Simulation summary

intermetallic PdNi4 (1 0 0) (C2/m), 7.2 Å film by DFT-PBEsol → magnetic moment 0.6 μB per atom
intermetallic Co2Cu (0 0 1) (C2/m), 11.3 Å film by DFT (LDA) → magnetic moment 1.0 μB per atom
intermetallic CoCu (11-20) (R-3m), 7.5 Å film by PBE+rVV10L → magnetic moment 0.8 μB per atom
intermetallic FeCu (1 1 0) (P4/mmm), 5.2 Å film by DFT-PBEsol → magnetic moment 1.4 μB per atom
CrTiZrN3 (chromium titanium zirconium nitride) (Imm2), (0 1 0) surface plane, 8.8 Å film by DFT-PBEsol → magnetic moment 0.4 μB per atom
intermetallic CoCuAl2, (110) film, about 10 Å thick by DFT-PBE → magnetic moment 0.1 μB per atom
intermetallic Rh2Cu (1 0 1) (I4/mcm), 5.5 Å film by DFT-PBE → magnetic moment 0.1 μB per atom
bcc Fe (0 0 1), 9.9 Å film by DFT-PBE → magnetic moment 2.5 μB per atom
alpha-Sr2VO4 (0 0 1), 12.8 Å film by DFT-PBE → magnetic moment 0.1 μB per atom
CuCrS2 (R3m) by DFT-PBEsol → magnetic moment 0.8 μB per atom
Ni (Fm-3m) by DFT (r2SCAN) → magnetic moment 0.7 μB per atom; vs experimental value: saturation moment per atom 0.6 μB (bulk value)
B2 NiMn (Pm-3m), (110) surface, 6.2 Å film by vdW-DF-cx → magnetic moment 2.1 μB per atom
FeCo (Pm-3m) by DFT-PBE → magnetic moment 2.2 μB per atom; vs experimental value: saturation moment per atom 2.35 μB (CsCl type (B2), atomically ordered)
RuAg2 (Fm-3m), (111) surface, 14.4 Å film by DFT-PBE → magnetic moment 0.7 μB per atom
L12 PtNi3 (1 1 1), 6.3 Å film by DFT-PBE → magnetic moment 0.7 μB per atom
intermetallic Fe3Sn (1 1 0) (Fm-3m), 8.4 Å film by DFT-PBEsol → magnetic moment 1.8 μB per atom
CoAg (P-6m2), (11-20) surface, 6.7 Å film by DFT-PBE → magnetic moment 0.9 μB per atom
Ti2CrN3 (titanium chromium nitride) (Immm), (0 1 0) surface plane, 8.3 Å film by DFT (r2SCAN) → magnetic moment 0.4 μB per atom
intermetallic FeAg3 (Pm-3m) by DFT-PBE (remark: not the ground state) → magnetic moment 0.8 μB per atom
intermetallic PdNi (11-20) (P-6m2), 6.8 Å film by DFT-PBE → magnetic moment 0.5 μB per atom
CdO (cadmium oxide), (110) film, about 9 Å thick, with Ni for the outermost Cd by DFT (r2SCAN) → magnetic moment 0.4 μB per atom
NbMn (Cmmm), (010) surface, 11.1 Å film by DFT-PBEsol → magnetic moment 0.4 μB per atom
intermetallic CaBeTiPb2 (1 0 0) (P4/nmm), 9.0 Å film by DFT-PBE → magnetic moment 0.0 μB per atom
intermetallic CoPdNi, (11-20) film, about 8 Å thick, with In for the outermost Pd by DFT-PBEsol → magnetic moment 0.8 μB per atom